DFT results

Formula, Case, Theory, Remark, Result
wurtzite GaN co-doped with Ca (8.33% of cation sites) and Si (8.33% of cation sites), "unstressed, one Ga₄₀Ca₄Si₄N₄₈ SQS, uniform polarity inversion across the flat-layer hexagonal state", LDA, the same calculation in r2SCAN+rVV10 missed its lab check; real films switch at far lower fields, "Ec,int from the path's maximum slope, forward direction 41.5 MV/cm; Ec,int from the path's maximum slope, backward direction 43.1 MV/cm"
clean (0001) surface of ruthenium, "O atom (bonded to C, and to Ru of the surface) of intact adsorbed HCOOH, surface coverage 0.99 nm⁻²", PBEsol ΔSCF on r²SCAN+rVV10 geometries, "not checked against measurements; at best metastable, as a reacted form is lower", O 1s XPS chemical shift referenced to O bonded to C in the free HCOOH molecule after addition of the adsorbate-free surface's work function -1.44 eV